## alpha-TiCl3 (R-3), sheet, 1 layer
MACE-MPA-0 (machine-learned potential) results
remark: doubtful: it includes the strain energy of another functional's geometry
formation enthalpy: -1.71 eV per atom

## Al5InSe4S2, two-dimensional structure
PET-OMAD-S (machine-learned potential) results
formation enthalpy: -0.67 eV per atom

## NiClBr (R3m), two-dimensional structure, 1 monolayer
PET-OMat-S+D3(BJ) (machine-learned potential) results
formation enthalpy: -0.69 eV per atom

## AlGaPSb (Pm)
PBE results
formation enthalpy: -0.25 eV per atom

## PtSnSe (P213)
PBE results
formation enthalpy: -0.56 eV per atom

## Li-Mg compound Li2Mg (Cmcm)
PBE+D3(BJ) results
remark: doubtful: it includes the strain energy of another functional's geometry
formation enthalpy: -0.06 eV per atom

## Co-Cu compound CoCu (P-6m2)
RPBE results
remark: doubtful: it includes the strain energy of another functional's geometry
formation enthalpy: 0.19 eV per atom

## cesium thallium tin chloride (CsTlSnCl6) (F-43m)
LDA results
formation enthalpy: -1.69 eV per atom

## CsSnI2Cl (P4/mmm)
optB88-vdW results
formation enthalpy: -1.40 eV per atom

## BiP2V3C6, two-dimensional structure
PBEsol results
formation enthalpy: 0.65 eV per atom

## Si2CO6 (C2)
SevenNet-l3i5 (machine-learned potential) results
formation enthalpy: -2.12 eV per atom

## indium aluminum arsenide (In2AlAs3) (Cmc21)
PET-MAD-S 1.6 (machine-learned potential) results
formation enthalpy: -0.44 eV per atom

## sodium silver palladium hydride (NaAgPdH4) (I-4m2)
PBEsol results
formation enthalpy: -0.07 eV per atom

## In2AlGaO6 (Cm)
SevenNet-l3i5 (machine-learned potential) results
formation enthalpy: -1.99 eV per atom

## ordered Si1.5Ge1.5N4 (Pm)
revPBE results
remark: doubtful: it includes the strain energy of another functional's geometry
formation enthalpy: -0.32 eV per atom

## barium lead zinc oxide (BaPb2Zn3O6) (C2)
PBEsol results
formation enthalpy: -1.57 eV per atom

## LuAsO4 (I41/amd)
r2SCAN results
formation enthalpy: -2.59 eV per atom

## In2Al8P5Sb5 (Cm)
rSCAN results
remark: doubtful: it includes the strain energy of another functional's geometry
formation enthalpy: -0.40 eV per atom

## Sc2Ge2S5 (P-3m1), two-dimensional structure, 1 monolayer
rev-vdW-DF2 results
formation enthalpy: -1.25 eV per atom

## Si5C3 (P-43m)
PBEsol results
formation enthalpy: 0.16 eV per atom

## Bi4P4TeS5 (P2/m)
PBEsol results
formation enthalpy: 0.09 eV per atom

## ordered Ba0.5Sr0.5Al4 (C2/m)
r2SCAN results
remark: doubtful: it includes the strain energy of another functional's geometry
formation enthalpy: -0.27 eV per atom

## ordered SnS0.5Se0.5 (Pmc21)
r2SCAN results
remark: doubtful: it includes the strain energy of another functional's geometry
formation enthalpy: -0.47 eV per atom

## GeSb2Se4 (R3m), two-dimensional structure, 1 monolayer
revTPSS results
remark: doubtful: it includes the strain energy of another functional's geometry
formation enthalpy: -0.24 eV per atom

## ordered Zr0.5Ti0.5O2 (P2/c)
PBEsol results
formation enthalpy: -3.32 eV per atom
measured: ZrTiO4 (Pbcn): formation enthalpy = -2024.1 kJ/mol (298 K)

## AuCuSn2 (P-6m2)
PBE results
formation enthalpy: -0.12 eV per atom

## Ti2PbBiO6 (R3)
LDA results
remark: doubtful: it includes the strain energy of another functional's geometry
formation enthalpy: -2.49 eV per atom

## Al2Ga2CO4 (Cc)
r2SCAN results
remark: doubtful: it includes the strain energy of another functional's geometry
formation enthalpy: -1.99 eV per atom

## K4IBr2Cl (I4/mmm)
PBEsol results
formation enthalpy: -1.76 eV per atom

## Fe-Co-Ni compound Fe2Co3Ni3 (P4mm)
PBEsol results
formation enthalpy: -0.04 eV per atom

## ordered Hg0.6Zn0.4Te (Imm2)
MACE-MPA-0 (machine-learned potential) results
formation enthalpy: -0.30 eV per atom

## ordered Sn0.625Ge0.125Si0.25 (Cm)
SevenNet-l3i5 (machine-learned potential) results
formation enthalpy: 0.10 eV per atom